When antifluorite magnesium germanide is calculated with HSE06 + SOC, the Seebeck coefficient α at 300 K without doping is -192 μV K⁻¹, the Seebeck coefficient α at 600 K without doping is -79 μV K⁻¹ and the Seebeck coefficient α at 900 K without doping is -46 μV K⁻¹.